crystal & case & functional & remark & adsorption energy (negative if bound) [eV] \\
\hline
PH3 adsorbed on bare amorphous HfO2 & coverage 0.84 per nm², intact & RPBE-D3//r²SCAN+rVV10 & not checked against measurements; one small patch, and a learned potential made the glass & -0.93 \\